Calculated properties

ZnSe, Zn monovacancy, total magnetic moment 0 μB for q = 0 and 1 μB for q = -1, metastable configuration at q = -1
functional: HISS
remark: one vibration describes it poorly; from an extrapolated curve; such values missed their lab check
Huang Rhys factor (charge 0, from the geometry of charge -1): 51

amorphous HfO2 on monolayer WSe2, O atom (bonded to 2 Hf at 1.92 to 2.00 Å with an angle of 102°; 3.3 Å from the defect's centre; 1.4 Å into the amorphous HfO2 from the interface) at an O vacancy with added H (charge +1; 1.9 Å into the amorphous HfO2 from the interface) in a stack
functional: HSE06 on HSE06+D3(BJ) geometries
remark: one small model of the interface
intrinsic-atomic-orbital (IAO) charge of O (ground state): -0.74 e

carbon-doped oxide (SiCOH) with one CH3 per Si (amorphous Si22C22O33H66 model), reaction Si-CH3 + HBr → Si-Br + CH4 of one molecule with one Si-CH3 bond, at one 1.84 Å bond picked as typical, with the attacked Si bonded to O at 1.62, O at 1.63, O at 1.63 and C at 1.84 Å, and the leaving C to 3 H and 1 Si at angles of 111°, 111° and 111° to the bond, at the transition state
functional: r²SCAN+rVV10
remark: the glass is a bond-switching model
imaginary wavenumber with the rest of the glass held still: 236 cm-1
distance from the attacked Si to the leaving C: 2.25 Å
distance from the attacked Si to the molecule's Br: 3.00 Å
distance from the molecule's Br to the transferred H: 2.04 Å
distance from the leaving C to the transferred H: 1.20 Å

reduced-density amorphous InGaZnO4 (ρ = 5.53 g cm⁻³), In atom (neighbours O at 2.08, 2.16, 2.17, 2.22, 2.27 and 2.30 Å; nearest metal Zn at 3.01 Å; 4.14 Å from the defect) at an O vacancy with one H 2.1 Å away (charge 0; as H on metal; the missing O was bonded to 2 In and 1 Zn; the metals nearest to the vacant site are In at 2.1 Å, In at 2.1 Å, Zn at 2.4 Å, Zn at 3.6 Å and Zn at 3.6 Å)
functional: HSE06 on r²SCAN geometries
remark: a learned potential made the glass; the structure isn't a minimum in HSE06; it may ionize in a larger cell; this form is never the stable one in HSE06
net s spin on the atom (in its PAW sphere): 0.005 electrons
net p spin on the atom (in its PAW sphere): 0.003 electrons
net d spin on the atom (in its PAW sphere): 0.001 electrons

NH2/NH-terminated β-Si3N4(0001) (6.0 and 6.0 nm⁻², respectively), etch step (*N)2Si(OH)2 + H2O(g) + NH3(g) → (*N)Si(OH)3 + *NH + NH3(g) (H2O breaking the Si-N back bond, with NH3 as the proton's relay; once the site has reacted with 1 H2O; the site also has a dative bond to *NH2), 1.50 nm² supercell
functional: r²SCAN+rVV10
remark: other bonds change too; the saddle covers only a later part of the step
lower bound on the transition state's imaginary frequency: 1235 cm-1

4H-SiC, vacancy-Sc pair (V(C)–Sc(Si)), hk configuration, C(h) and Si(k) sites, total magnetic moment 0 μ_B for q = -1 and 1 μ_B for q = -2
functional: HSE06
remark: the spin is unsure
transition level above valence band (-1/-2): 2.70 eV
transition level below conduction band (-1/-2): 0.44 eV

the reaction Rh(hfac)* + O* → Rh* + CF3C(O)2CHC(CF3)O* on Rh(100), hfac: hexafluoroacetylacetonate
functional: rev-vdW-DF2
remark: this method missed its lab check; a bond is so stretched that an adsorbate may be little more than its pieces; the saddle is only one stage's, and another may be higher; the barrier may be too low, as DFT didn't follow the whole path; the barrier may be far too high, as the path may not begin at the reactant's lowest pose; DFT didn't follow the whole path
activation barrier from the separately adsorbed reactants: 1.45 eV

unpassivated clean InAs(110) surface, reaction PH3(g) → PH2* + H* (dissociative adsorption; PH2 goes to the In atom and H to the As atom) at two bonded surface atoms (bare In and bare As), 1.57 nm² supercell
functional: transition-state theory on HSE06-D3(BJ)//r²SCAN+rVV10
remark: r2SCAN+rVV10 missed its lab check on barriers
log10 of the rate of crossing the barrier in s⁻¹ (from the gas at 1 Torr, per free site, 400 °C): -1.9
log10 of the rate of crossing the barrier in s⁻¹ (from the gas at 1 Torr, per free site, 550 °C): -1.0
log10 of the rate of crossing the barrier in s⁻¹ (from the gas at 1 Torr, per free site, 700 °C): -0.3
log10 of the rate constant of crossing the barrier in s⁻¹ (from the adsorbed state, 400 °C): 2.2
log10 of the rate constant of crossing the barrier in s⁻¹ (from the adsorbed state, 550 °C): 4.0
log10 of the rate constant of crossing the barrier in s⁻¹ (from the adsorbed state, 700 °C): 5.3

Si2CN4 [Aea2], S on the N site, site 8b (1 × C at mean 1.21 Å), chemical potentials Δμ(S) = 0 eV and Δμ(N) = 0 eV referenced to the elements
functional: r²SCAN with HSE06 band edges
remark: the host itself is unstable; the chemical potentials are unsure; not converged with the cell's size; an unsure finite-size correction; not checked against measurements
formation energy with Fermi level at valence band top (charge -3): 16.79 eV

otherwise clean GaP(001)-2×4 with mixed dimers, reaction C2H5* + H* → C2H6(g) (recombinative desorption) at the two atoms of one dimer (Ga-C2H5 and P-H), 2.36 nm² cell
functional: r²SCAN+rVV10
remark: the surface rearranged as it relaxed
change in the cell's outward dipole (at the transition state, from the surface before the step): 0.05 e Å
change in the cell's outward dipole (after the step, with any gaseous product gone, from the surface before the step): -0.13 e Å

RuF3 adsorbed on Al/Ru-terminated RuAl(110)
functional: RPBE//rev-vdW-DF2
remark: the same calculation in rev-vdW-DF2 missed its lab check on binding energies
harmonic free energy of adsorption at 10 Pa (200 °C): -2.51 eV
harmonic free energy of adsorption at 10 Pa (300 °C): -2.20 eV
harmonic free energy of adsorption at 10 Pa (400 °C): -1.90 eV

initial complex of RhF6 with TiCl4 on the gas-phase ligand-exchange pathway to RhClF5 + TiCl3F, multiplicity = 4
functional: PBE0-D3(BJ)//ωB97X-D3(BJ)
remark: not checked against measurements
enthalpy at 298 K relative to the separated reactants: -133.3 kJ/mol

luzonite-type Ga3AlAs4, C on the Al site, alloy with ordered site occupancies, growth conditions best suited to forming the defect, μ_C − μ_C(elemental) = 0 eV, μ_Al − μ_Al(elemental) = -1.25 eV
functional: r²SCAN with HSE06 band edges
remark: not checked against measurements
formation energy with Fermi level at valence band top (charge +1): 3.11 eV
formation energy with Fermi level at valence band top (charge 0): 4.27 eV
formation energy with Fermi level at valence band top (charge -1): 5.60 eV
formation energy with Fermi level at valence band top (charge -2): 7.83 eV
formation energy with Fermi level in mid gap: 3.95 eV

cleavage of SiH2I2* into SiH2I* and I* on NiSi(111) with Ni/Si termination and 1.9 preadsorbed EtCp per nm², supercell area of 1.54 nm²
functional: RPBE//rev-vdW-DF2
remark: not checked against measurements
reaction energy (each species adsorbed separately): -1.66 eV

rhombohedral Bi2Se3 [R-3m], interstitial Cl
functional: DD-RSH-CAM
remark: a lower state may be missing; the guest may have taken a host atom's site; this method missed its lab check
lowest stable charge: -1 e

monoclinic HfO2, Y-Ta pair (Y(Hf)–Ta(Hf)), defect charge of 0
functional: r²SCAN
Bader charge of O (one atom 0.6 Å from the defect's centre): -1.24 e
Bader charge of O (mean over 2 atoms 2.4 Å from the defect's centre): -1.31 e
Bader charge of O (one atom 2.5 Å from the defect's centre): -1.31 e
Bader charge of O (one atom 2.8 Å from the defect's centre): -1.25 e
Bader charge of O (one atom 2.9 Å from the defect's centre): -1.34 e
Bader charge of O (one atom 3.0 Å from the defect's centre, the lower in value of 2 sorts there): -1.36 e